Compound  Space group  Case  Functional  Metastable transition level above valence band (0/-1) [eV]  Metastable transition level below conduction band (0/-1) [eV]  Metastable transition level above valence band (-2/-3) [eV]  Metastable transition level below conduction band (-2/-3) [eV]
monoclinic hafnium oxide  #14  Ba_Hf-F_O associate  HSE  1.33  4.36  5.51  0.18